First-principles data

We ran GGA-PBEsol on NaBC (space group P63/mmc) and found that its formation energy from the elements is -0.03 eV per atom.